PBEsol gives HfZr2N3 in P-3m1, trigonal a D_calc of 9.577 g/cm3, a mean nearest-neighbour distance of 2.262 angstrom, an a of 3.148 angstrom and a lattice parameter c of 16.28 angstrom.

revPBE gives Ca4PNbS8 in C2/m, monoclinic (remark: doubtful: it includes the strain energy of another functional's geometry) a ΔEf of -1.26 eV per atom.

PBE0 predicts that YSc4N5 in C2/m, monoclinic (-2% equibiaxial strain in (001)) has a theoretical energy gap of 1.48 eV.

r2SCAN gives MoB2 in P63/mmc, hexagonal an a of 3.015 angstrom, a lattice parameter c of 13.94 angstrom, a D_calc of 7.117 g/cm3, a mean nearest-neighbour distance of 1.936 angstrom, a shortest Mo nearest-neighbour distance of 2.217 angstrom and a maximum distance from Mo to its first-shell neighbors of 2.354 angstrom. Experimentally, MoB2 (phase not stated) has a density of 7.78 g/cm³ (X-ray density from lattice constants).